H-terminated Si(100)-(2×1), one H per surface dimer atom, reaction Si-H* + SiH3Cl → Si-Cl* + SiH4, supercell area 1.18 nm², p<sub>gas</sub> = 10 Pa
functional: transition-state theory on r²SCAN+rVV10
remark: this method missed its lab check on sticking probabilities
Arrhenius activation energy E<sub>a</sub> with the adsorbed state as initial state, T = 250 °C: 1.69 eV
log10 of the prefactor of the reaction from the adsorbed state in s⁻¹ at 250 °C: 12.8
log10 of the rate constant from the adsorbed state in s⁻¹ at 250 °C: -3.5
log10 of the rate constant of the reverse reaction in s⁻¹ at 250 °C: -4.3
log10 of the reaction probability per impingement at T = 250 °C: -17.4

amorphous SiO2 with 4.1 OH per nm², reaction C4H10O3P* + H* → BuPO3H2 at a full inhibitor layer of butylphosphonic acid (bound by BuPO3H2 + OH* → PC4H10O3* + H2O; 3.4 per nm²), 1.45 nm² cell
functional: transition-state theory on HSE06-D3(BJ)//r²SCAN+rVV10
remark: r2SCAN+rVV10 missed its lab check on layers' densities and losses; one patch of a glass that a learned potential made; the slab has a lower form
Arrhenius parameter E<sub>a</sub> for the forward rate constant at 250 °C: 2.27 eV
log10 of the forward rate coefficient in s⁻¹ at 250 °C: -8.2

CH<sub>3</sub>CH<sub>2</sub>CH<sub>2</sub>CH<sub>3</sub>* → CH<sub>3</sub>CH<sub>2</sub>CH<sub>2</sub>CH<sub>2</sub>* + H* on the Al-terminated RuAl(100) surface
functional: rev-vdW-DF2
remark: this method missed its lab check
forward activation barrier from the adsorbed reactant: 1.45 eV
saddle-point energy with respect to the gaseous reactant: 1.08 eV

wurtzite Al<sub>0.75</sub>Sc<sub>0.25</sub>N doped with Si (6.25% of cation sites), charge-compensated by cation vacancies (2.08% of cation sites), (0001) film, -1% biaxial strain, one Al<sub>32</sub>Sc<sub>12</sub>Si<sub>3</sub>N<sub>48</sub> SQS
functional: DFT (r2SCAN)
remark: the same calculation in r2SCAN+rVV10 missed its lab check
electronic dielectric constant in the basal plane: 4.77
high-frequency dielectric constant parallel to the c axis: 4.99

single cobalt adatom on Cu(100) whose surface layer is a quarter In
functional: r²SCAN+rVV10
remark: the added element's arrangement is assumed
distance to the closest Cu atom at the transition state for the easiest surface hop: 2.25 angstrom
perpendicular height at the transition state for the most favourable hop, referenced to the clean surface's highest atom: 1.43 angstrom
Bader charge at the saddle point of the lowest-barrier hop: 0.13 e
absolute Hirshfeld spin moment of the adatom at the saddle point of the easiest hop: 2.10 Bohr magnetons

amorphous form of InGaZnO<sub>4</sub>, O atom (bonded to 1 In and 2 Ga; 3.81 Å from the defect) at an O vacancy holding two H (charge 0; as one H on metal and a hydroxyl; the missing O was bonded to 3 In; nearest metals In at 2.0 Å, In at 2.1 Å, In at 2.3 Å, Zn at 3.0 Å and Zn at 3.2 Å)
functional: DFT (r2SCAN)
remark: such values missed their lab check; a learned potential made the glass; it may ionize in a larger cell; includes a lasting rearrangement of the glass
¹⁷O quadrupolar coupling constant C_Q: 5.72 MHz
asymmetry η<sub>Q</sub> of the quadrupole coupling tensor: 0.24

β-Si3N4(0001) with 6.0 OH and 6.0 NH per nm², reaction O-H* + MoCp2H2 → O-MoH(C5H5)2* + H2 (MoCp2H2 = bis(cyclopentadienyl)dihydridomolybdenum), 1.50 nm² cell
functional: r²SCAN+rVV10
remark: not checked against measurements; the slab has a lower form
reaction energy from the separated reactants to the adsorbed products: -0.55 eV
reaction energy between isolated reactants and isolated products: -0.48 eV
desorption energy of the gaseous by-product: 0.07 eV

gas-phase abstraction reaction of HfCl<sub>4</sub> with SiH<sub>3</sub> to give HfCl<sub>3</sub> and SiH<sub>3</sub>Cl
functional: CCSD(T)//ωB97X-D3(BJ)
remark: the same calculation in ωB97M-V missed its lab check on transition metals' reaction enthalpies; strong spin-orbit coupling is left out
enthalpy of reaction at 298 K: 48.6 kJ mol⁻¹

SiGe in F-43m, recoiling Ge atom, bonded to 4 Si, 144-atom cell at 0 K, kicked about 3° off [-1-1-1], 3° from pointing at a bonded neighbour, on a line that passes 0.1 Å from the Si atom 2.4 Å ahead, one trajectory after a recoil of 11.9 eV
functional: r²SCAN molecular dynamics
distance between the recoiling atom and its original site 58.99 fs into the recoil: 1.33 angstrom
distance between the recoiling atom and its original site 89.66 fs into the recoil: 1.46 angstrom
distance between the recoiling atom and its original site 134.06 fs into the recoil: 1.61 angstrom
distance between the recoiling atom and its original site 198.65 fs into the recoil: 1.71 angstrom
distance between the recoiling atom and its original site 298.02 fs into the recoil: 1.57 angstrom
distance between the recoiling atom and its original site 447.07 fs into the recoil: 1.89 angstrom

CHF3 adsorbed on fluorinated monoclinic HfO2(001), with 7.6 bridging F per nm², coverage 0.95 per nm², intact
functional: ωB97M-V//r²SCAN+rVV10
remark: not checked against measurements; one of several forms of this termination; the surface is metastable, as it has a lower form
E<sub>ad</sub> (negative values indicate attraction to the surface): -0.63 eV

gaseous AlMe2Et
functional: PBE0-D3(BJ)
shortest Al-C distance, centre to ligand: 1.958 angstrom
largest Al-C separation between central Al and a ligand C: 1.965 angstrom
intrinsic atomic orbital charge on the central Al: 1.17 e
net Bader charge on the Al center: 2.29 e

I atom elimination from IrI<sub>2</sub> upon gas-phase electron capture to leave the IrI⁻ anion
functional: ωB97M-V//ωB97X-D3(BJ)
remark: not checked against measurements; includes a large, rough spin-orbit shift; a ground state's spin is unsure
0 K thermochemical threshold energy: 0.73 eV

gaseous CrOF, name: fluorooxochromium
functional: ωB97M-V//ωB97X-D3(BJ)
remark: spin-contaminated
cation energy change on optimisation from the neutral molecule's geometry: -0.24 eV

the reaction HCOOH* → HCOO* + H* on Mo(110) precovered with 2.3 (Cp) per nm², 1.75 nm² cell
functional: harmonic transition-state theory on RPBE//rev-vdW-DF2
remark: any barrier to entering the layer is left out
log10 of the reactive sticking coefficient at 300 °C, neglecting site blocking by the layer: -5.5

orthorhombic Ga<sub>8</sub>Cu<sub>3</sub>Lu<sub>3</sub> in No. 71, r2SCAN-optimized geometry with lattice parameters a < b < c
functional: hybrid DFT (HSE06)
ρ₀λ product along a (constant mean free path approximation): 24.8 ×10⁻¹⁶ Ω m²
ρ₀λ product along b (constant mean free path approximation): 23.1 ×10⁻¹⁶ Ω m²
(ρ₀λ)_c, constant mean free path: 33.5 ×10⁻¹⁶ Ω m²
ρλ product (constant mean free path, from the direction-averaged conductivity): 26.4 ×10⁻¹⁶ Ω m²

wurtzite Al<sub>0.67</sub>Sc<sub>0.33</sub>N(0001) film sandwiched between two Al(111) electrodes under short-circuit boundary conditions, 8 cation planes thick, ordered alloy with zigzag chains of the rarer cation, fcc Al strained to fit the film, abrupt single-domain model, with 1/3 O added for each outermost cation at its top interface, polarized toward the top interface
functional: r²SCAN+rVV10
remark: not checked against measurements; an electrode reconstructed; an electrode reconstructed in the reference capacitor; includes any change in the interface's reconstruction
formation energy of the O-rich interface from the stoichiometric one, referenced to O<sub>2</sub> at 0 K without correction: -4.98 eV per O added

electron-impact ion-pair formation from gas-phase Cu(O<sub>2</sub>CH) giving Cu⁺ + O<sub>2</sub>CH⁻
functional: CCSD(T)//ωB97X-D3(BJ)
remark: not checked against measurements
0 K thermochemical threshold energy: 8.03 eV

shorted metal-ferroelectric-metal structure of Pca2_1 Hf<sub>0.5</sub>Zr<sub>0.5</sub>O<sub>2</sub>(001) with Mo(110) as top and bottom electrodes, 8 cation planes thick, ordered alloy, bcc Mo strained to fit the film, abrupt single-domain model, polarization counted from cubic fluorite, with 1/2 O removed for each outermost cation at its top interface
functional: r²SCAN+rVV10
remark: not checked against measurements; such voltages were far off in lab checks, mostly with the wrong sign
built-in voltage (Φ<sub>Bn</sub>,top − Φ<sub>Bn</sub>,bottom)/q at D = 0: -0.31 V

bare ruthenium(0001), reaction HfCp2Cl2 → Hf(C5H5)2Cl* + Cl* (HfCp2Cl2 = dichlorobis(cyclopentadienyl)hafnium) at a full inhibitor layer of butanethiol (bound by BuSH → C4H9S* + ½ H2; 5.7 per nm²), less one molecule per cell,, supercell area 1.57 nm², p<sub>gas</sub> = 10 Pa
functional: transition-state theory on rev-vdW-DF2//r²SCAN+rVV10
remark: not checked against measurements; a product has no bond to the surface, and might desorb; its electronic state is in doubt; the product can fall back, so it assumes a further step that takes 1 s; with estimated vibrations
log10 of the net rate per site in s⁻¹ at 150 °C, ignoring competing reactions: -26.0
log10 of the net rate per site in s⁻¹ at 250 °C, ignoring competing reactions: -21.5
log10 of the net rate per site in s⁻¹ at 350 °C, ignoring competing reactions: -18.6

isolated neutral K–Hf diatomic system, lowest electronic state found, relative to the separated-atom limit
functional: scalar-relativistic Hartree-Fock
remark: not checked against measurements; lacks spin-orbit coupling, which matters here
interaction energy ΔE<sub>int</sub> at 2.8 Å: 0.780 eV
interaction energy ΔE<sub>int</sub> at 3 Å: 0.525 eV

SiH<sub>2</sub>OH adspecies on the Si termination of Mo<sub>5</sub>Si<sub>3</sub>(110)
functional: r²SCAN+rVV10//rev-vdW-DF2
remark: the same calculation in rev-vdW-DF2 missed its lab check
formation energy relative to H<sub>2</sub>O(g), SiH<sub>4</sub>(g) and H<sub>2</sub>(g): -2.27 eV

gaseous GaHCl, name: chlorohydridogallium
functional: binary-encounter-Bethe (BEB) theory on Hartree-Fock orbitals with an ωB97M-V threshold
remark: not checked against measurements
total EI cross section (10 eV): 0.165 Å²
total EI cross section (12 eV): 0.400 Å²
total EI cross section (15 eV): 1.37 Å²
total EI cross section (20 eV): 3.09 Å²
total EI cross section (30 eV): 5.13 Å²
total EI cross section (50 eV): 6.60 Å²

H-covered Ge(001)-2×1, with its top layer of Si, band of the Si-H stretch of SiH2 bonded to two Ge (4 modes per cell) at the reacting site before the step H* + H* → H2(g) (with both atoms from the first of two neighbouring top atoms that aren't dimerised (SiH-H and SiH-H); each site atom also has an outer H), 2.6 nm² cell
functional: rev-vdW-DF2
intensity-weighted band center in the harmonic approximation: 2095 cm-1

Σ61 (954)[-111] symmetric tilt grain boundary in fcc Ir
functional: DFT-PBEsol
remark: not checked against measurements
work of separation of the interface: 4.81 J/m^2

amorphous SiO2 with one OH group to six Si (modelled as Si36O75H6), one H2O molecule, at one cell's bottleneck, in a ring of 7 Si and 7 O atoms, centred 1.8 Å from the nearest atom of the undisturbed glass, closest contact H to O 1.76 Å
functional: PBE0-D3(BJ) on r²SCAN+rVV10 geometries
remark: not checked against measurements; the glass is a bond-switching model; a lower path may be missing
percolation barrier for permeation through the glass, measured from the free gas: 0.64 eV
migration energy E<sub>m</sub> (deepest site to the peak of the lowest-barrier path across the glass): 1.32 eV

4H-carborundum, (As<sub>Si</sub>–O<sub>C</sub>) defect complex, most favourable atomic arrangement for each defect charge
functional: DD-r²SCAN
remark: not checked against measurements
lowest principal value of the defect elastic dipole, q = +2, Fermi energy at the valence-band maximum (expansion positive): -6.4 eV
intermediate principal component of the defect elastic dipole in charge state +2, Fermi energy at the valence-band maximum, positive for a defect that expands the host: 3.0 eV
highest principal component of the elastic dipole tensor, P<sub>max</sub> (charge state +2, Fermi level at the valence band maximum, positive for expansion of the host): 17.3 eV

amorphous 1:3:6 indium-gallium-zinc oxide, In atom (neighbours O at 2.06, 2.08, 2.08, 2.18 and 2.22 Å; nearest metal Zn at 2.94 Å; 6.5 Å from the defect) at an O vacancy holding one H (charge 0; as H on metal; the missing O was bonded to 1 In and 2 Zn; nearest metals Zn at 1.8 Å, In at 2.2 Å, Zn at 2.5 Å, Zn at 2.8 Å and Zn at 3.0 Å)
functional: HSE06 on r²SCAN geometries
remark: not checked against measurements; a learned potential made the glass; it may ionize in a larger cell; this method's Ga and In couplings were 30 to 70% too small in two measured radicals; the isotropic part lacks core polarization; this form is never the stable one in HSE06
¹¹⁵In isotropic hyperfine coupling constant: 103 MHz
smallest-magnitude eigenvalue of the In-115 hyperfine matrix: 102 MHz
middle eigenvalue of the In-115 hyperfine matrix (ordered by magnitude): 102 MHz
¹¹⁵In HFCC (largest-magnitude principal component): 104 MHz

gas-phase dissociative ionization e⁻ + SnF(dmamp) → SnF⁺ + dmamp + 2 e⁻, dmamp: 1-dimethylamino-2-methyl-2-propoxo
functional: r²SCAN-D4//ωB97X-D3(BJ)
remark: not checked against measurements
0 K thermochemical threshold energy: 11.36 eV

tetragonal tungsten silicide in No. 139, Mo<sub>i</sub> defect
functional: DFT (r2SCAN)
local magnetic moment on Mo: 0.0 Bohr magnetons
relaxation volume: 27.7 Å3
d<sub>min</sub>(Mo-Si): 2.35 angstrom
d<sub>min</sub>(Mo-W): 2.49 angstrom

clean TiN(100) surface, reaction [C4H9S]* + MoF6 → F* + [C4H9S]MoF5* at a full inhibitor layer of butanethiol (bound by BuSH → C4H9S* + ½ H2; 5.6 per nm²), slab cell with a surface area of 1.78 nm²
functional: rev-vdW-DF2//r²SCAN+rVV10
remark: not checked against measurements; in the adsorbed product the ligand only bridges to the surface; other bonds change too; the reference layer relaxed to a lower form
reaction energy from the separated reactants to the adsorbed products: -0.45 eV

gas-phase reaction ZrF4(SMe2) → ZrF4 + Me2S
functional: a collision-limit estimate on CCSD(T)//PBE0-D3(BJ)
remark: not checked against measurements
log10(k∞,max/s⁻¹) at 200 °C: 9.6
log10(k∞,max/s⁻¹) at 300 °C: 11.0
log10(k∞,max/s⁻¹) at 400 °C: 11.9

scission of surface-bound CH<sub>3</sub>CH(C)NCHCNC into surface-bound CH<sub>3</sub>CH(C)NCHC and CN on Ni(111)
functional: rev-vdW-DF2
N-C bond length in the transition state (breaking bond): 1.89 angstrom
abs(ν<sub>imag</sub>) at the TS, rigid slab: 299 cm-1
net atomic Bader charges summed over the adsorbate in the transition state: -1.32 e
zero-point vibrational energy correction to the forward reaction barrier: -0.05 eV